Calculated properties

ordered Mg$_{0.5}$Cd$_{0.5}$S$_{0.75}$Se$_{0.25}$ (Cmmm), $\mathrm{Vac_{Cd}}^{×}$, 32-atom cell, μ$_{i}$ = μ$_{i}$(pure element)
functional: HSE06
remark: doubtful: it includes the strain energy of another functional's geometry
defect formation energy: 3.62 eV

BaCuAs (P63/mmc), neutral Cu interstitial, 24-atom cell, from the pure elements
functional: HSE06
remark: doubtful: it includes the strain energy of another functional's geometry
defect formation energy: 2.30 eV

Fe$_{9}$O$_{10}$ (P-1), $\mathrm{Fe_{i}}^{×}$, in the iron-rich limit, using a cell of 38 atoms
functional: LDA
remark: not the ground state; doubtful: it includes the strain energy of another functional's geometry
defect formation energy: 0.36 eV

K$_{2}$FeCuC$_{6}$N$_{6}$ (P-1), $\mathrm{Vac_{N}}^{×}$ (site 3 of 3), 32-atom cell, μ$_{i}$ = μ$_{i}$(pure element)
functional: LDA
remark: doubtful: it includes the strain energy of another functional's geometry
defect formation energy: 3.50 eV

HfAu$_{2}$ (I4/mmm), $\mathrm{Vac_{Hf}}^{×}$, in the hafnium-rich limit, using a cell of 27 atoms
functional: MACE-MPA-0 (machine-learned potential)
defect formation energy: 1.79 eV

Pb7S2Se5 (C2/m), neutral Se vacancy (site 1 of 3), 42-atom cell, from the pure elements
functional: r2SCAN+rVV10
defect formation energy: 2.59 eV

Nb4AlC2As (P-6m2), neutral Al-on-As antisite, 32-atom cell, from the pure elements
functional: optB86b-vdW
remark: doubtful: it includes the strain energy of another functional's geometry
defect formation energy: 1.05 eV

Ca$_{2}$Pt$_{6}$Si$_{3}$ (P31m), $\mathrm{Vac_{Pt}}^{×}$ (10-fold site), 33-atom cell, μ$_{i}$ = μ$_{i}$(pure element)
functional: r2SCAN
defect formation energy: 1.57 eV

LaPt4Zn (F-43m), neutral La vacancy, 24-atom cell, from the pure elements
functional: GAM
remark: doubtful: it includes the strain energy of another functional's geometry
defect formation energy: 5.02 eV

CsAuI4O12 (C2), neutral O vacancy (site 4 of 6), 36-atom cell, from the pure elements
functional: LDA
remark: doubtful: it includes the strain energy of another functional's geometry
defect formation energy: 1.13 eV

Ti2Cl3Br3 (P-62m), neutral Br vacancy, 24-atom cell, from the pure elements
functional: r2SCAN+rVV10
remark: doubtful: it includes the strain energy of another functional's geometry
defect formation energy: 3.30 eV

RuAgO$_{3}$ (Pmmm), $\mathrm{O_{i}}^{×}$, 30-atom cell, μ$_{i}$ = μ$_{i}$(pure element)
functional: PBEsol
defect formation energy: 1.33 eV

AgCuIn4 (Fmmm), neutral Ag interstitial, 24-atom cell, from the pure elements
functional: PBEsol
defect formation energy: 0.36 eV

Ti3TaRu2 (P4/mmm), neutral Ti vacancy (8-fold site), 24-atom cell, from the pure elements
functional: HSE06
remark: doubtful: it includes the strain energy of another functional's geometry
defect formation energy: 4.63 eV

La2AuCu2 (P4/mbm), neutral Cu vacancy, 30-atom cell, from the pure elements
functional: PBEsol
defect formation energy: 0.24 eV

Fe$_{3}$Co$_{2}$Pt$_{3}$Ni$_{4}$ (Pm), $\mathrm{Vac_{Co}}^{×}$ (next to 4 Fe, 2 Ni and 6 Pt), 24-atom cell, μ$_{i}$ = μ$_{i}$(pure element)
functional: HSE06
remark: doubtful: it includes the strain energy of another functional's geometry
defect formation energy: 1.64 eV

SrRhGa$_{6}$ (P4/mmm), $\mathrm{Rh_{i}}^{×}$, 32-atom cell, μ$_{i}$ = μ$_{i}$(pure element)
functional: TM
remark: doubtful: it includes the strain energy of another functional's geometry
defect formation energy: -1.10 eV

ZnIr$_{2}$Sn$_{2}$ (P-3m1), $\mathrm{Ir_{Zn}}^{×}$, 30-atom cell, μ$_{i}$ = μ$_{i}$(pure element)
functional: PBEsol
defect formation energy: 1.44 eV

Ta$_{3}$Pt (Pm-3n), $\mathrm{O_{i}}^{×}$, in the tantalum-rich limit, using a cell of 32 atoms
functional: PBEsol
defect formation energy: -2.30 eV

Zn$_{6}$S$_{2}$SeTe$_{3}$ (Cm), $\mathrm{Vac_{Zn}}^{×}$ (site 6 of 6), 36-atom cell, μ$_{i}$ = μ$_{i}$(pure element)
functional: r2SCAN+D4
defect formation energy: 2.47 eV

YSc$_{5}$S$_{6}$ (C2/m), $\mathrm{Vac_{Sc}}^{×}$ (site 1 of 3), 36-atom cell, μ$_{i}$ = μ$_{i}$(pure element)
functional: r2SCAN+rVV10
defect formation energy: 1.06 eV

TaIr$_{2}$Ga (P4/mmm), $\mathrm{H_{i}}^{×}$, 32-atom cell, μ$_{i}$ = μ$_{i}$(pure element)
functional: SevenNet-l3i5 (machine-learned potential)
defect formation energy: 1.21 eV

SnGeSi (P-3m1), $\mathrm{Vac_{Ge}}^{×}$, 24-atom cell, μ$_{i}$ = μ$_{i}$(pure element)
functional: WC
remark: doubtful: it includes the strain energy of another functional's geometry
defect formation energy: -0.31 eV

CsKPdH$_{4}$ (I-4m2), $\mathrm{Vac_{Pd}}^{×}$, 56-atom cell, μ$_{i}$ = μ$_{i}$(pure element)
functional: r2SCAN
defect formation energy: 1.96 eV

Y$_{5}$InGa$_{2}$ (I4/mcm), $\mathrm{O_{i}}^{×}$, 32-atom cell, μ$_{i}$ = μ$_{i}$(pure element)
functional: MACE-MPA-0 (machine-learned potential)
defect formation energy: -6.08 eV

BaTeSe$_{2}$ (C2/c), $\mathrm{Vac_{Ba}}^{×}$, 32-atom cell, μ$_{i}$ = μ$_{i}$(pure element)
functional: PBEsol
defect formation energy: 5.35 eV

Ca5InGa2 (Fmmm), neutral Ca-on-In antisite, 32-atom cell, from the pure elements
functional: PBEsol
defect formation energy: 1.98 eV

ordered GaP$_{0.5}$As$_{0.25}$Sb$_{0.25}$ (Pm), $\mathrm{Sb_{As}}^{×}$, 32-atom cell, μ$_{i}$ = μ$_{i}$(pure element)
functional: r2SCAN+SOC
defect formation energy: 0.70 eV

Ba3Pt7Cu2 (R-3m), neutral Cu vacancy, 36-atom cell, from the pure elements
functional: r2SCAN+SOC
remark: doubtful: it includes the strain energy of another functional's geometry
defect formation energy: 0.80 eV

SrIr$_{6}$SiAs$_{3}$ (P-6m2), $\mathrm{Ir_{As}}^{×}$, 33-atom cell, μ$_{i}$ = μ$_{i}$(pure element)
functional: r2SCAN
defect formation energy: 2.17 eV

Ru$_{2}$NiAl$_{2}$ (I4mm), $\mathrm{Vac_{Al}}^{×}$ (8-fold site), 25-atom cell, μ$_{i}$ = μ$_{i}$(pure element)
functional: r2SCAN
defect formation energy: 4.07 eV

ordered Cd$_{0.6}$Hg$_{0.4}$Se (Cm), $\mathrm{Se_{i}}^{×}$, 30-atom cell, μ$_{i}$ = μ$_{i}$(pure element)
functional: HSE06
defect formation energy: 1.54 eV